Computed values

With r2SCAN, we obtain for K1 O1 Tl1 in C2/m a mdh* of 2.9 m_e, an effective DOS Nv (T = 300 K) of 1.2e+20 per cm³ and a ΔE(VB1–VB2) of 0.89 eV.
With r2SCAN+rVV10, we obtain for Cl5 Pd1 in P-1 a mdh* of 2.2 m_e, an effective DOS Nv (T = 300 K) of 8.4e+19 per cm³ and an energy separation to the next valence band of the same spin of 0.50 eV.